Computed values

monoclinic hafnium dioxide (P21/c), titanium at an interstitial site (Ti_i), charge +3, spin 1/2, about C1 symmetry, nucleus: Ti with 6 O at 1.89 to 2.67 Å and 2 Hf at 2.57 to 2.69 Å, part of the defect and with the most spin by DD-PBE0 on HSE06 geometries (remark: transition-metal guests' couplings missed their lab check; the orbital term is left out, and may be large) -> axial ⁴⁷Ti hyperfine coupling b (A∥ = a + 2b) 11.2 MHz
rutile titania, hydrogen-hydrogen pair (H_i–H_i), charge +1, spin 1/2, about C1 symmetry, nucleus: Ti with 6 O at 1.87 to 2.03 Å, 2.87 Å from the atom with the most spin by PBEsol on HSE06 geometries (remark: hardly checked against measurements for such a metal; this charge is never the stable one; the orbital term is left out, and may be large) -> axial ⁴⁷Ti hyperfine coupling b (A∥ = a + 2b) -1.50 MHz